First-principles data

MgRhF₆ (P3) | SevenNet-0 (machine-learned potential) | heat of formation: -2.16 eV per atom
Au2CdGeS4 (Pmn21) | WC | me*: 0.51 mₑ
Sr₂PtAuGa₁₂ (I4/mmm) | PET-OMAD-S (machine-learned potential) | heat of formation: -0.44 eV per atom
TaIr₂Al₅ (I4/mmm), fixed TaCo₂Al₅ cell | TPSS | density of states N(E) averaged over approximately EF ± 0.2 eV: 0.140 states/eV per atom
Ag₂CaSiS₄ (Pmn2₁) | PBEsol | heat of formation: -0.82 eV per atom
SnSi3O8 (C2), +4.5% biaxial strain in the (001) plane | rigid-ion Morse (force field) (remark: doubtful: the cells may differ in a second way, such as a distortion that only some of them made, so their differences needn't come from the stated change) | total energy per atom referenced to zero strain: 4.970 meV per atom
C6Cl4O2 (P21/c), at 3 GPa | r2SCAN+rVV10 | reciprocal of the direction-averaged inverse hole effective mass: 1.668 mₑ
AgCuPS₄ (I-4), +1.5% (001) biaxial strain, out-of-plane dimension fixed | PBEsol | total energy per atom referenced to zero strain: 2.387 meV per atom | average in-plane normal stress (+ tensile, − compressive): 1.343 GPa